Calculated properties

Calculations on PtCdSn (Pnma) with r²SCAN yield a width of the hyperbolic energy window of 0.00 eV, a metric chroma (C*) of 1, a color coordinate L* of 83, a redness (a*) of -1, a b* of 1 and a minimum principal-axis plasma energy ħω_p,min of 4.38 eV.